{"formula": "a-InGaZnO (In:Ga:Zn = 2:1:3)", "case": "In atom (bonded to 5 O at 2.04 to 2.28 Å), defect-free, melt-quenched sample 3", "xc": "HSE06 on r2SCAN geometries", "remark": "such values missed their lab check, which had only other elements; a learned potential made the glass", "¹¹⁵In nuclear quadrupole coupling constant (C_Q) [MHz]": -227}
{"formula": "β-Ga2O3", "sg": "C2/m", "case": "Be on Ga's site next to Cl on O's site, charge +1, spin 1/2, on the Ga site with 4 O at a mean 1.84 Å and the O site with 3 Ga at a mean 1.91 Å, about C1 symmetry, nucleus: Cl with 1 Be at 2.15 Å and 2 Ga at 2.36 to 2.40 Å, part of the defect, 2.89 Å from the atom with the most spin", "xc": "DD-PBE0 on HSE06 geometries", "remark": "the isotropic part lacks core polarization", "Fermi contact term for ³⁵Cl [MHz]": 3.43, "A_aniso(³⁵Cl) (A∥ = A_iso + 2A_aniso) [MHz]": 4.70}